DFT results

| crystal | space group | method | smallest principal value of the phonon-limited resistivity tensor at 300 K [μΩ-cm] | ratio of the resistivity along the least conductive direction to that along the most conductive | phonon-limited electrical resistivity at 77 K from the Ziman formula [μΩ-cm] | temperature coefficient of resistivity (TCR) due to electron-phonon scattering at 300 K [% per K] | Drude relaxation time at 300 K [fs] | PBEsol plasma energy [eV] |
|---|---|---|---|---|---|---|---|---|
| B2 MgAg | - | PBEsol | 3.74 | 1.00 | 0.73 | 0.35 | 18.1 | 8.52 |
| Li2Ag5In | I4/mmm, #139 | PBEsol | 5.19 | 1.19 | 1.06 | 0.36 | 18.5 | 6.74 |